Calculated properties

crystal & symmetry & case & functional & remark & result \\
\hline
BaSiSe$_3$(001) & C2/m, #12 & 16.0 Å film & rev-vdW-DF2 & doubtful: it includes the strain energy of another functional's geometry & surface energy 0.25 J/m^2 \\
molybdenum aluminum sulfide (Mo$_4$AlS$_8$) & I$\bar{4}$m2, #119 & (001) face, 4.8 Å film & r²SCAN & - & net magnetization 0.08 μB/atom \\
lithium vanadium fluoride (Li$_2$VF$_6$) & P4$_2$/mnm, #136 & Pb dopant on a Li site (Pb$_\text{Li}$), 1 in 8 & HSE & doubtful & calculated widest band gap in the vicinity of the Fermi level 1.469 eV \\
BeB$_2$C$_2$ & Pmmn, #59 & Al dopant on a B site (AlB) (site 3 of 3), 1 in 16 & HSE & - & calculated widest band gap in the vicinity of the Fermi level 0.599 eV; calculated electronic gap between occupied and empty levels 0.599 eV \\